Computed values

At the r²SCAN-D4/SMD//B3LYP-D4 level, the aqueous cleavage of the Al-O bond of [Al(OH)3-OSi(OH)3]⁻ (a cluster model of a silicate of Al) by water (3 further explicit waters, in pure water, hydrolysis) (remark: this method missed its lab check; the change with temperature is unreliable; the metal has fewer neighbors than in many solids, so may react far more easily than its film; the metal may hold too few waters; ωB97M-V's barriers on metals are below measured ones; forms with a further bridge, which can be much lower, were left out) shows a base-10 logarithm of the per-bond Eyring rate (s⁻¹) in neat water at 80 °C of 4.4 and a base-10 logarithm of the per-bond Eyring rate (s⁻¹) in neat water at 160 °C of 4.3. According to DD-RSH-CAM, Co_Zn in cubic magnesium zinc selenide (MgZn3Se4) (space group P-43m, No. 215) (an ordered alloy) (remark: this method missed its lab check) has a sole stable charge state of 0.00 e. According to HSE06 on r²SCAN geometries, an O atom (bonded to 1 In, 1 Ga and 1 Zn; 3.17 Å from the defect) at interstitial H (charge -1; as a hydroxyl; nearest metals Zn at 2.2 Å, Ga at 2.2 Å, In at 2.7 Å, Zn at 2.8 Å and Ga at 3.1 Å) in a-InGaZnO (In:Ga:Zn = 1:2:1) (remark: such values missed their lab check; a learned potential made the glass; metals trap two of the electrons, and in HSE06 such forms are almost never as stable as charge +1) has a NQCC C_Q for ¹⁷O of 5.53 MHz. According to DD-PBE0 on HSE06 geometries, Hg_In in bixbyite In2O3 (charge 0, spin 1/2, on the In site with 6 O at a mean 2.19 Å, about C2 symmetry, nucleus: In with 6 O at 2.14 to 2.23 Å, 4.35 Å from the atom with the most spin, mean of 2 alike) has an indium-115 quadrupole coupling constant eQV_zz/h of -138 MHz and a Voronoi atomic spin population ρ of -0.002 electrons. At the r²SCAN+rVV10 level, the reaction Mg-O-H* + Sn(NMe2)4 → Mg-O-Sn(NMe2)3* + HNMe2 (next cycle's ligand exchange; following O-H* + MgCp2 → O-Mg(C5H5)* + CpH and then O-Mg(C5H5)* + H2O → O-Mg(OH)* + CpH; the grafted Mg is bonded to two O and one OH of the surface) on α-cristobalite SiO2(101) with 4.9 single silanols per nm² (1.63 nm² cell) (remark: this method missed its lab check on barriers; a barrierless path may exist; the reference surface relaxed to a lower form; the starting fragment isn't quite the equation's) shows a barrier height ΔE‡ referenced to the adsorbed reactant state of 0.19 eV, a barrier height measured from the separated reactants of -1.95 eV, a backward activation energy from the adsorbed product complex of 0.69 eV and an overall energy barrier including desorption (largest rise from any state to a subsequent one) of 1.08 eV. At the DLPNO-CCSD(T)/CBS//B3LYP-D4 plus ωB97M-V/SMD solvation level, aqueous Si-O scission with F⁻ as the etching species (Si(OH)F2-OSiH3 cluster for SiO2) (4 further explicit waters, etchant at 1 mol/L, associative path) (remark: this method missed its lab check) shows a reactant-complex free energy at 25 °C, referenced to the free reactants of 14.6 kJ/mol, a G(first intermediate, adduct) − G(separated reactants) at 25 °C of -13.8 kJ/mol, a ΔG(separated reactants → transition state 2) for forming the Si–O bond at 25 °C of 14.8 kJ/mol, a relative free energy at 25 °C of the adduct formed as the second intermediate, with the sum of the isolated reactants set to zero of 18.9 kJ/mol, a Gibbs free energy change at 25 °C from the separated reactants to the third transition state (2 H transfers) of 62.3 kJ/mol and a Gibbs energy ΔG at 25 °C of the third intermediate (an adduct) referenced to infinitely separated reactants of 60.8 kJ/mol. According to ωB97X-D3(BJ), the gas-phase abstraction Hf(N(CH3)2)4 + OH → Hf(CH3NCH2)(N(CH3)2)3 + H2O has a reacting C-H bond length in reactant 1 of 1.10 Å, a Mayer bond order of the reacting C-H bond in the first reactant of 0.95, a Hirshfeld charge q_Hf in reactant 1 of 0.70 e and a Hirshfeld charge of the reaction-site C atom in the first reactant of -0.07 e. According to r²SCAN, Nb_Ge in rutile GeO2 (space group P4_2/mnm, No. 136) (in its lowest form at each charge) (remark: not checked against measurements) has a relaxation volume for q = +1, EF at the VBM of 7.5 Å^3, an Ω_rel for q = +1 with EF at the conduction-band minimum of 15.7 Å^3, a change in formation energy per unit tensile biaxial strain in the (001) plane for charge state +1 with the Fermi level at the valence band maximum of -121 meV/% and a dE_f/dε (uniaxial stress ∥ [100], tensile ε > 0, q = +1, EF = E_VBM) of -32 meV/%. According to optB88-vdW//rev-vdW-DF2, the reaction Ru(C6H6)(chd)* → Ru(cyclo[CH2CHCHCHCHCH])(C6H6)* + H* on Ru(10-15) precovered with 5.9 O per nm² (1.69 nm² cell, chd: 1,3-cyclohexadiene) (remark: the same calculation in rev-vdW-DF2 missed its lab check on clean surfaces' barriers; the barrier may be far too high, as the path may not begin at the reactant's lowest pose; the layer rearranges into a higher form than its reference, and a lower one may exist; the search may have missed a lower arrangement of the layer; the barrier may be too low, as DFT didn't follow the whole path; the clean surface's value is doubtful) has a transition-state destabilisation relative to the clean surface, both energies referenced to the gas (positive = less stable) of 0.70 eV. According to r²SCAN + T-matrix, Fe on B's site in cubic BAs (space group F-43m) (neutral, 1 unpaired electron) (remark: not checked against measurements; leaves out scattering by the defect's spin or reorientation; rough, as its spin state depends on the k-points) has a minimum resonant phonon-scattering frequency, sharp or broad, from the phase shifts δ(ω) of 1.8 THz. According to r²SCAN+rVV10//rev-vdW-DF2, the reaction Ti(CH3)Cl3* → Ti(CH3)Cl2* + Cl* on Al-terminated γ-TiAl(110) precovered with 8.8 Cl per nm² (1.37 nm² cell) (remark: the same calculation in rev-vdW-DF2 missed its lab check on clean surfaces' barriers; the surface itself rearranges; counts from the reactant's rearranged layer; the top may be too high, as its layer is in a higher form than the reactant's; the search may have missed a lower arrangement of the layer; may include a further rebuilding of the surface; the layer is metastable; only an estimate, as no saddle converged; the slab's lower magnetic state isn't used; it binds differently on the clean surface) has a transition-state destabilisation relative to the clean surface, both energies referenced to the gas (positive = less stable) of 4.11 eV. At the rev-vdW-DF2 level, hfac ligand loss from Ir(hfac)(CO)2* to give Ir(CO)2* and hfac* on Ir(100) (hfac: hexafluoroacetylacetonate) (remark: this method missed its lab check; the barrier may be too low, as DFT didn't follow the whole path; it probably has a faster way to split) shows an Ea from the adsorbed reactant of 1.00 eV and an apparent activation energy relative to the gas-phase reactant of -2.51 eV. At the r²SCAN level, Sc at the coincidence boundary between Cu (111) and Ru (0001) (one solute atom per 0.72 nm², matched at 13:12 surface cells, rotated by 16.1°, Ru strained by -2.7% and -2.7%) (remark: not checked against measurements; an idealized interface, with no sites tried inside the Ru; the conductor would break within itself first) shows a free-surface segregation energy of a solute from a substitutional site in bulk Cu to the Cu fracture surface (negative if bound) of -0.51 eV. According to r²SCAN, P-4m2 Si3Ge with 1.9×10²⁰ Bi atoms/cm³ occupying 1.56% of the Ge positions (ordered alloy, periodic array of neutral dopants, at the undoped r2SCAN lattice, no spin-orbit coupling) (remark: not checked against measurements) has a Fermi velocity relative to that of the undoped band, corrected for supercell zone folding of 0.99, a retained spectral weight (unfolded band, Fermi surface) of 86 %, a Bi-projected weight of the band at EF of 4.3 % and a wavefunction weight of the undoped band on the replaced atom at kF of 0.6 %. According to r²SCAN, complex of one oxygen vacancy and 2 hydrogen atoms near the a-La2O3/a-HfO2 interface (0.5 Å into the amorphous HfO2 from interface 1) (remark: one site in one model; this method missed its lab check) has a r(O-H) at charge +2 of 0.970 Å, a ν̃_harm(O-H), charge state +2 of 3675 cm-1, an anharmonic ν(O-H), q = +2 of 3493 cm-1, a harmonic O-D stretch wavenumber at charge state +2 of 2675 cm-1 and an anharmonic stretch wavenumber of the O-D bond, charge +2 of 2578 cm-1. At the rev-vdW-DF2 level, the reaction ScI3* → ScI2* + I* on Al/Sc-terminated Al3Sc(111) precovered with 10.3 Sc per nm² (1.16 nm² cell) (remark: the saddle has no imaginary mode on a rigid slab) shows a stretched Sc-I bond length in the TS geometry (bond breaking) of 3.45 Å, a net Bader charge on the adsorbate in the activated complex of -1.86 e and a zero-point energy contribution to the forward activation barrier of -0.01 eV. According to ωB97M-V/SMD//B3LYP-D4, the first intermediate in the aqueous cleavage of the Ge-O bond of Ge(OH)3-OSiH3 (a cluster model of SiGe's oxide) by HF (6 further explicit waters, etchant at 1 mol/L, associative path; at this point: adduct) has a Ge-O Wiberg bond order (bond to the leaving group) of 0.56, a net atomic charge of the germanium centre from intrinsic atomic orbitals of 1.76 e, an IAO atomic charge on the departing O atom of -0.99 e and a Ge-F Wiberg bond order (new bond) of 0.44. At the HISS level, interstitial F near the Si4O5N2/Si(001) interface (0.6 Å into the amorphous Si4O5N2 from interface 2, bonded to 1 Si at charge +1, bonded to 1 Si at charge -1) (remark: one site in one model; one charge is only metastable; includes a wider rearrangement of the stack; its rebonding leaves an atom further out short of a bond; the defect moves or rebonds away from this site; the same calculation in HSE06 missed its lab check) shows a (0/-1) charge transition level above the Si VBM of 1.45 eV. According to PBEsol on r²SCAN geometries, Fe in solid solution in hexagonal zirconium boride (ZrB2) (space group P6/mmm, No. 191) (rich limits set by the pure elements or spontaneous vacancies, ignoring other compounds) (remark: the same calculation in r2SCAN missed its lab check; may not be converged with the cell's size; this route is in doubt) has an equilibrium Ea for Zr-vacancy-assisted diffusion from the ground-state site, Zr-rich of 12.28 eV and an equilibrium Ea for Zr-vacancy-assisted diffusion from the ground-state site, B-rich of 7.22 eV. According to optB86b-vdW on r²SCAN geometries, interstitial Nb diffusion in cubic nickel silicide (Ni3Si) (space group Pm-3m, No. 221) (remark: not checked against measurements; a lower, disordered structure isn't counted) has a migration barrier in all three dimensions of 1.81 eV and a highest saddle-point energy along the Nb diffusion path relative to bulk Nb of 5.60 eV. According to HSE06, the Cd_Ga-Te_P complex in zinc-blende GaP (space group F-43m, No. 216) (in its lowest form at each charge) (remark: not checked against measurements) has a formation energy change ΔE_form of the defect in charge state 0 for a -1.5% hydrostatic change in cell volume of 194 meV, a formation energy change ΔE_form of the defect in charge state 0 for a +1.5% hydrostatic change in cell volume of -189 meV, a formation energy relative to the unstrained crystal at -2% biaxial strain in the (001) plane, most stable orientation, defect charge 0 of 289 meV, a formation energy relative to the unstrained crystal at +2% biaxial strain in the (001) plane, most stable orientation, defect charge 0 of -295 meV, a formation energy at -1% strain under [110] uniaxial stress relative to the unstrained crystal, charge state 0, energetically most favourable orientation of 62 meV and a formation energy at +1% strain under [110] uniaxial stress relative to the unstrained crystal, charge state 0, energetically most favourable orientation of -80 meV. According to LAK on r²SCAN geometries, an O atom (bonded to 2 Ga and 2 Zn at 1.88 to 2.13 Å) in a-Ga-Zn-O (cation ratio Ga:Zn = 5:1) (defect-free, quenched sample 4) (remark: such values missed their lab check; a learned potential made the glass; the sign means little, as η is near 1) has a NQCC C_Q for ¹⁷O of -1.94 MHz. According to r²SCAN with semicore states, an O atom (bonded to 2 In and 1 Zn at 1.93 to 2.22 Å) in a-In-Zn-O (cation ratio In:Zn = 2:1) (defect-free, quenched sample 4) (remark: such values missed their lab check; a learned potential made the glass) has a NQCC C_Q for ¹⁷O of 4.02 MHz. At the r²SCAN+rVV10 level, a shorted capacitor of polar (Pca21) ZrO2 (001) between W(110) electrodes (8 cation planes thick, bcc W strained to fit the film, abrupt single-domain model, polarization counted from cubic fluorite, with 1 O added for each outermost cation at its top interface, polarized away from the top interface) (remark: not checked against measurements; includes any change in the interface's reconstruction) shows an energy relative to the stoichiometric interface (O2 reference at 0 K, uncorrected) of -4.08 eV per O added.